{"formula": "Si(100)-2×1 with the dangling bond of every dimer atom saturated by one F", "case": "etch step F2(g) → F (on a further Si and a further Si) + F (on a further Si), with the surface's Si-Si parted (the first reaction of F2 near the C-Si back bond of (*Si)CF3; once the site has reacted with 2 F2; C in place of the reacting Si atom), periodic slab with a lateral area of 1.18 nm²", "xc": "RPBE//r2SCAN+rVV10", "remark": "r2SCAN+rVV10 missed its lab check on barriers; another bond may react more easily; the saddle may be that of another motion", "activation barrier (from the adsorbed state) [eV]": 0.21, "transition-state energy (relative to the separated reactants) [eV]": 0.35, "reverse barrier [eV]": 5.03, "overall barrier (largest rise from any state to a later one) [eV]": 0.35}